Calculated properties

Q: What does HSE06 on r2SCAN geometries give for an O atom (bonded to 1 In, 1 Ga and 1 Zn at 1.88 to 2.15 Å) in amorphous 1:2:1 indium-gallium-zinc oxide (defect-free, quenched sample 7) (remark: such values missed their lab check; a learned potential made the glass; the sign means little, as η is near 1)?
A: The oxygen-17 quadrupolar coupling C_Q is 4.01 MHz.

Task: estimate the r2SCAN meta-GGA result for an O atom (bonded to 1 In, 1 Ga and 1 Zn; 2.71 Å from the defect) at an O vacancy (charge +2; the missing O was bonded to 2 Ga and 1 Zn; nearest metals Ga at 1.8 Å, Zn at 1.9 Å, Ga at 2.7 Å, Ga at 2.7 Å and Ga at 3.4 Å) in amorphous 2:1:1 indium-gallium-zinc oxide (remark: such values missed their lab check; a learned potential made the glass).
Answer: oxygen-17 quadrupolar coupling C_Q 4.98 MHz and EFG asymmetry parameter η 0.14

Q: What does HSE06 on r2SCAN geometries give for an O atom (bonded to 3 Ga and 1 Zn; 3.48 Å from the defect) at interstitial H (charge -1; as a hydroxyl; nearest metals Ga at 2.5 Å, Ga at 2.6 Å, Zn at 2.6 Å, Zn at 2.9 Å and Zn at 3.4 Å) in Ga-Zn-O in the amorphous phase (Ga:Zn at. ratio 1:1) (remark: such values missed their lab check; a learned potential made the glass; metals trap two of the electrons; includes a lasting rearrangement of the glass; the sign means little, as η is near 1)?
A: The oxygen-17 quadrupolar coupling C_Q is -3.58 MHz.

Task: estimate the r2SCAN meta-GGA result for an O atom (bonded to 1 In and 3 Zn at 1.94 to 2.36 Å) in amorphous 1:3:6 indium-gallium-zinc oxide (defect-free, quenched sample 8) (remark: such values missed their lab check; a learned potential made the glass).
Answer: oxygen-17 quadrupolar coupling C_Q -2.79 MHz and EFG asymmetry parameter η 0.13

Task: estimate the r2SCAN meta-GGA result for an O atom (bonded to 1 In, 1 Ga and 1 Zn at 1.90 to 2.15 Å) in amorphous 2:3:1 indium-gallium-zinc oxide (defect-free, quenched sample 3) (remark: such values missed their lab check; a learned potential made the glass).
Answer: oxygen-17 quadrupolar coupling C_Q 2.89 MHz and EFG asymmetry parameter η 0.50

Q: What does HSE06 on r2SCAN geometries give for an O atom (bonded to 3 Ga; 3.00 Å from the defect) at interstitial H (charge +1; as a hydroxyl; nearest metals Ga at 2.4 Å, Ga at 2.4 Å, Ga at 2.8 Å, Ga at 3.0 Å and Ga at 3.3 Å) in non-crystalline Ga2O3 (remark: such values missed their lab check; a learned potential made the glass)?
A: The oxygen-17 quadrupolar coupling C_Q is 6.44 MHz.

Task: estimate the r2SCAN meta-GGA result for an O atom (bonded to 1 Ga and 2 Zn at 1.81 to 1.95 Å) in Ga-Zn-O in the amorphous phase (Ga:Zn at. ratio 1:5) (defect-free, quenched sample 6) (remark: such values missed their lab check; a learned potential made the glass).
Answer: oxygen-17 quadrupolar coupling C_Q 4.63 MHz and EFG asymmetry parameter η 0.24

Task: estimate the r2SCAN meta-GGA result for an O atom (bonded to 4 Zn; 3.29 Å from the defect) at an O vacancy (charge 0; the missing O was bonded to 1 In and 3 Zn; nearest metals Zn at 1.7 Å, Zn at 1.8 Å, In at 2.2 Å, Zn at 2.7 Å and In at 3.0 Å) in In-Zn-O in the amorphous phase (In:Zn at. ratio 1:2) (remark: such values missed their lab check; a learned potential made the glass; it may ionize in a larger cell; includes a lasting rearrangement of the glass).
Answer: oxygen-17 quadrupolar coupling C_Q 1.84 MHz and EFG asymmetry parameter η 0.43

Task: estimate the LAK on r2SCAN geometries result for an O atom (bonded to 2 Ga and 1 Zn; 3.09 Å from the defect) at an O vacancy (charge 0; the missing O was bonded to 2 In and 2 Zn; nearest metals In at 1.3 Å, Zn at 2.1 Å, In at 2.4 Å, Zn at 3.1 Å and Zn at 3.1 Å) in amorphous 2:1:3 indium-gallium-zinc oxide (remark: such values missed their lab check; a learned potential made the glass).
Answer: oxygen-17 quadrupolar coupling C_Q 4.60 MHz

Task: estimate the LAK on r2SCAN geometries result for an O atom (bonded to 1 In and 2 Ga; 2.59 Å from the defect) at an O vacancy holding one H (charge -1; as H on metal; the missing O was bonded to 1 In and 3 Ga; nearest metals Ga at 1.8 Å, Ga at 2.0 Å, In at 2.5 Å, Ga at 2.5 Å and Ga at 3.1 Å) in amorphous 1:4:1 indium-gallium-zinc oxide (remark: such values missed their lab check; a learned potential made the glass; metals trap two of the electrons, and in HSE06 such forms are almost never as stable as charge +1).
Answer: oxygen-17 quadrupolar coupling C_Q 5.22 MHz

Task: estimate the r2SCAN meta-GGA result for an O atom (bonded to 3 Ga at 1.81 to 1.88 Å) (the higher in coupling of 2 such) in amorphous Ga-Zn oxide (Ga:Zn = 5:1) (defect-free, quenched sample 5) (remark: such values missed their lab check; a learned potential made the glass).
Answer: oxygen-17 quadrupolar coupling C_Q 5.05 MHz and EFG asymmetry parameter η 0.45

Q: What does r2SCAN meta-GGA give for an O atom (bonded to 2 In and 1 Ga at 1.84 to 2.12 Å) in In-Ga-O in the amorphous phase (In:Ga at. ratio 1:1) (defect-free, quenched sample 6) (remark: such values missed their lab check; a learned potential made the glass)?
A: The oxygen-17 quadrupolar coupling C_Q is 5.20 MHz and the EFG asymmetry parameter η is 0.39.

Task: estimate the HSE06 on r2SCAN geometries result for an O atom (bonded to 4 In at 2.09 to 2.60 Å) in amorphous 10:1:1 indium-gallium-zinc oxide (defect-free, quenched sample 6) (remark: such values missed their lab check; a learned potential made the glass).
Answer: oxygen-17 quadrupolar coupling C_Q -2.39 MHz

Task: estimate the r2SCAN meta-GGA result for an O atom (bonded to 1 In, 1 Ga and 1 Zn; 2.91 Å from the defect) at an O vacancy holding one H (charge -1; as H on metal; the missing O was bonded to 1 In and 3 Zn; nearest metals Zn at 1.7 Å, Zn at 1.9 Å, In at 2.0 Å, Zn at 2.1 Å and Zn at 3.3 Å) in amorphous 3:1:2 indium-gallium-zinc oxide (remark: such values missed their lab check; a learned potential made the glass; it may ionize in a larger cell; metals trap two of the electrons, and in HSE06 such forms are almost never as stable as charge +1).
Answer: oxygen-17 quadrupolar coupling C_Q 5.87 MHz and EFG asymmetry parameter η 0.15

Task: estimate the LAK on r2SCAN geometries result for an O atom (bonded to 3 Ga; 2.90 Å from the defect) at interstitial H (charge -1; as H on metal; nearest metals Ga at 1.7 Å, Zn at 1.7 Å, Zn at 2.7 Å, Ga at 3.3 Å and Ga at 3.3 Å) in non-crystalline InGaZnO4 (remark: such values missed their lab check; a learned potential made the glass; usually not the lowest form at this charge; includes a lasting rearrangement of the glass).
Answer: oxygen-17 quadrupolar coupling C_Q 3.45 MHz

Q: What does r2SCAN meta-GGA give for an O atom (bonded to 3 Ga; 2.86 Å from the defect) at an O vacancy (charge +2; the missing O was bonded to 2 Ga; nearest metals Ga at 2.2 Å, Ga at 2.7 Å, Ga at 2.9 Å, In at 3.4 Å and In at 3.5 Å) in In-Ga-O in the amorphous phase (In:Ga at. ratio 1:2) (remark: such values missed their lab check; a learned potential made the glass)?
A: The oxygen-17 quadrupolar coupling C_Q is 6.41 MHz and the EFG asymmetry parameter η is 0.57.